First-principles data

DFT-PBEsol gives InBiS2 (R3m) a directionally averaged hole effective mass (harmonic mean) of 0.225 m₀, a Voigt–Reuss–Hill shear modulus of 15.23 GPa, a Hill-averaged Young's modulus of 39.92 GPa, an elastic modulus C11 of 60.88 GPa and an elastic modulus C12 of 26.24 GPa.
r²SCAN+D3(BJ)-ATM gives MgGeSb2O8 (C2/m) (remark: doubtful) a directionally averaged hole effective mass (harmonic mean) of 1.400 m₀.
r²SCAN+rVV10 predicts that In2ZrBr6 (P-3m1) has a directionally averaged hole effective mass (harmonic mean) of 0.882 m₀.
DFT-PBEsol predicts that SrAs2SeS3 (P1) (remark: doubtful: it relaxed to a cell whose proportions differ from the given one's by over 8%) has a directionally averaged hole effective mass (harmonic mean) of 1.096 m₀, a Voigt–Reuss–Hill shear modulus of 7.53 GPa, a Hill-averaged Young's modulus of 20.07 GPa, a highest zone-center phonon frequency of the computed cell of 396.7 cm-1, an alloy formation enthalpy from the P1 parent compounds SrAs2S4 and SrAs2Se4 of 0.027 meV/atom and a Hill-averaged Poisson ratio of 0.333.
TASK gives GeHfO4 (Cmmm) a directionally averaged hole effective mass (harmonic mean) of 1.676 m₀.
HSE12 gives AgAl2O3Br (Cm) (remark: doubtful) a directionally averaged hole effective mass (harmonic mean) of 0.605 m₀.
DFT-PBEsol predicts that SrLaAgSeTe2 (Cmcm) has a directionally averaged hole effective mass (harmonic mean) of 0.496 m₀, a Voigt–Reuss–Hill shear modulus of 23.13 GPa, a Hill-averaged Young's modulus of 59.03 GPa, a Hill-averaged Poisson ratio of 0.276 and a longitudinal sound velocity v_l (polycrystalline) of 3.442 km/s.
DFT (LDA) gives Ag3In2GaO6 (C2/m) (remark: doubtful) a directionally averaged hole effective mass (harmonic mean) of 0.648 m₀.
mBEEF predicts that CsNaS (R-3m) (remark: doubtful) has a directionally averaged hole effective mass (harmonic mean) of 4.459 m₀.
DFT-PBEsol gives Pb3MgS4 (R-3m) (remark: doubtful: the gap is so narrow that the bands may be inverted) a directionally averaged hole effective mass (harmonic mean) of 0.179 m₀.
DFT (r2SCAN) gives Na3HF2 (P-3m1) (remark: doubtful) a directionally averaged hole effective mass (harmonic mean) of 1.873 m₀.
DFT (LDA) gives Sr6ZrO8 (Fm-3m) (remark: doubtful) a directionally averaged hole effective mass (harmonic mean) of 1.288 m₀.
DFT-PBEsol gives Li2PbGeS3Se (Cm) (remark: doubtful) a directionally averaged hole effective mass (harmonic mean) of 0.703 m₀.
BLYP gives Ca2Cd3ZnO6 (C2) (remark: doubtful) a directionally averaged hole effective mass (harmonic mean) of 2.269 m₀.
DFT (LDA) gives Ca3At2I4 (P-1) a directionally averaged hole effective mass (harmonic mean) of 0.530 m₀, a Voigt–Reuss–Hill shear modulus of 8.70 GPa, a Hill-averaged Young's modulus of 22.09 GPa, a highest zone-center phonon frequency of the computed cell of 219.2 cm-1, an alloy formation enthalpy from the P-3m1 parent compounds CaAt2 and CaI2 of 0.922 meV/atom and a Hill-averaged Poisson ratio of 0.270.
GFN1-xTB (tight binding) gives Ag2ZnCl4 (I-42m) (remark: doubtful) a directionally averaged hole effective mass (harmonic mean) of 2.417 m₀.
DFT-PBEsol predicts that Cu2InGaO4 (P2/m) (remark: doubtful) has a directionally averaged hole effective mass (harmonic mean) of 1.144 m₀.
optB88-vdW gives CaAsPN4 (Cc) a directionally averaged hole effective mass (harmonic mean) of 1.661 m₀.
PBEsol+U predicts that ordered PbHf0.5Ti0.5O3 (Imm2) has a directionally averaged hole effective mass (harmonic mean) of 1.170 m₀.
r²SCAN+D3(BJ) gives Cs2CaI2Cl2 (I4/mmm) a directionally averaged hole effective mass (harmonic mean) of 1.216 m₀ and a highest zone-center phonon frequency of the computed cell of 253.4 cm-1.
DFT (r2SCAN) gives Ba2AlAsO6 (Fm-3m) (remark: doubtful) a directionally averaged hole effective mass (harmonic mean) of 1.054 m₀.
AM05 predicts that ordered GaP0.4As0.6 (Imm2) has a directionally averaged hole effective mass (harmonic mean) of 0.147 m₀.
DFT-PBEsol predicts that NaLaAuAs (F-43m) (remark: doubtful: the gap is so narrow that the bands may be inverted) has a directionally averaged hole effective mass (harmonic mean) of 0.622 m₀.
HSE06+D3(BJ) predicts that VZnBr4 (C2/m) (remark: not the ground state) has a directionally averaged hole effective mass (harmonic mean) of 2.052 m₀, a Voigt–Reuss–Hill shear modulus of 15.20 GPa, a Hill-averaged Young's modulus of 38.59 GPa, a largest atomic spin magnetic moment of 2.693 μB and a Hill-averaged Poisson ratio of 0.269.
DFT-PBEsol predicts that Sr4MgTe5 (R-3m) has a directionally averaged hole effective mass (harmonic mean) of 0.351 m₀, a Voigt–Reuss–Hill shear modulus of 21.07 GPa, a Hill-averaged Young's modulus of 53.34 GPa, an elastic modulus C11 of 61.81 GPa and an elastic modulus C12 of 23.78 GPa.
DFT-PBEsol predicts that ScYO4 (Cm) has a directionally averaged hole effective mass (harmonic mean) of 1.827 m₀, a Voigt–Reuss–Hill shear modulus of 73.30 GPa, a Hill-averaged Young's modulus of 192.3 GPa, a Hill-averaged Poisson ratio of 0.312 and a longitudinal sound velocity v_l (polycrystalline) of 7.513 km/s.
DFT-PBEsol gives ordered Mg0.375Cd0.125Zn0.5S (P3m1) a directionally averaged hole effective mass (harmonic mean) of 0.597 m₀, a Voigt–Reuss–Hill shear modulus of 23.81 GPa, a Hill-averaged Young's modulus of 63.83 GPa, an elastic modulus C11 of 100.6 GPa and an elastic modulus C12 of 52.68 GPa.
DFT (LDA) gives Na2MgBrClI2 (Immm) a directionally averaged hole effective mass (harmonic mean) of 0.934 m₀.
LAK gives SnPbGe2Si8 (P1) a directionally averaged hole effective mass (harmonic mean) of 0.175 m₀.
r²SCAN+D3(BJ)-ATM gives Zn2Sn2GeO8 (C2) (remark: doubtful) a directionally averaged hole effective mass (harmonic mean) of 1.785 m₀.
DFT-PBEsol predicts that AuGaS2 (Cc) has a directionally averaged hole effective mass (harmonic mean) of 0.360 m₀, a Voigt–Reuss–Hill shear modulus of 17.60 GPa, a Hill-averaged Young's modulus of 44.53 GPa, a Hill-averaged Poisson ratio of 0.265 and a longitudinal sound velocity v_l (polycrystalline) of 2.894 km/s.
DFT (LDA) predicts that Li2HF (C2/m) has a directionally averaged hole effective mass (harmonic mean) of 1.370 m₀, a Voigt–Reuss–Hill shear modulus of 50.79 GPa, a Hill-averaged Young's modulus of 118.7 GPa, a highest zone-center phonon frequency of the computed cell of 1023 cm-1, an alloy formation enthalpy from the Fm-3m parent compounds LiF and LiH of 22.48 meV/atom and a Hill-averaged Poisson ratio of 0.168.